First-principles data

[DFT-PBEsol] AgTeS (space group P2_13): ΔEf = 0.0 eV per atom
[r2SCAN+U] lithium manganese bromide (Li2MnBr6) (space group P-31m): ΔEf = -1.0 eV per atom
[DFT (r2SCAN)] potassium bismuth fluoride (KBiF6) (space group R-3): ΔEf = -2.4 eV per atom
[DFT (r2SCAN)] ScFeRh2 intermetallic (space group Fm-3m): ΔEf = -0.6 eV per atom
[vdW-DF3-opt2] β-As2Te3 (space group R-3m): ΔEf = 0.0 eV per atom [measured: As2Te3 (C2/m): formation enthalpy -0.078056 eV/atom (298.15 K)]
[DFT (r2SCAN)] CaNiCu4 intermetallic (space group P-6m2): ΔEf = -0.1 eV per atom
[DFT (r2SCAN)] Nb2Sn intermetallic (space group Pnma): ΔEf = -0.2 eV per atom
[DFT (r2SCAN)] copper phosphide (Cu8P) (space group Cmcm): ΔEf = 0.0 eV per atom
[DFT (r2SCAN)] TaLaON2 (space group Pmc2_1): ΔEf = -2.2 eV per atom
[r2SCAN+rVV10] mercury iodide (Hg3I) (space group I4/mmm): ΔEf = -0.1 eV per atom
[DFT (r2SCAN)] SrTiSi2O7·3H2O (space group P1): ΔEf = -2.2 eV per atom
[r2SCAN+rVV10] sodium silver telluride (NaAgTe) (space group Pnma): ΔEf = -0.6 eV per atom
[DFT (r2SCAN)] lithium gold fluoride (LiAuF4) (space group C2/c): ΔEf = -1.9 eV per atom
[r2SCAN+D4] NO2ClF4 (space group I4/mcm): ΔEf = -0.6 eV per atom
[r2SCAN+rVV10] TaO2Br (space group Cmcm): ΔEf = -2.5 eV per atom
[DFT (r2SCAN)] InScSi2Te6 (space group R3): ΔEf = -0.6 eV per atom
[DFT (r2SCAN)] Sr(HCO2)(OH) (space group P-1): ΔEf = -1.7 eV per atom
[r2SCAN+D4] Ge2SeSF4 (space group Imm2): ΔEf = -1.7 eV per atom
[DFT (r2SCAN)] cesium lithium calcium sulfide (CsLiCaS2) (space group I-4m2): ΔEf = -1.7 eV per atom
[DFT (r2SCAN)] LaSn2Bi intermetallic (space group P4/mmm): ΔEf = -0.5 eV per atom
[r2SCAN+rVV10] K2BeF4 (space group Pnma): ΔEf = -3.4 eV per atom
[r2SCAN+rVV10] rock-salt HfN (space group Fm-3m): ΔEf = -2.0 eV per atom [measured: formation enthalpy -88.2 kcal/mol (B1, 298 K)]
[DFT-PBEsol] CaCO3 (space group R32): ΔEf = -2.3 eV per atom [measured: CaCO3 (R-3c): formation enthalpy -1207.6 kJ/mol, or -2.5032 eV/atom (298 K)]
[DFT-PBEsol] cesium palladium phosphide (CsPd2P2) (space group I4/mmm): ΔEf = -0.5 eV per atom